First-principles data

According to r2SCAN meta-GGA, Cr3Ge2 [P-6m2, hexagonal] (remark: without LO-TO splitting) has an ω_max(Γ) of 378 cm⁻¹. In the lab, unstrained BaTiO3 (phase not stated) shows an electron mass of 10 m_e (smallest effective mass, slightly oxygen-deficient). At the r2SCAN meta-GGA level, BaTiO3 [I4/m] (-2% biaxial strain in the (001) plane) shows a me* of 2.20 m_e.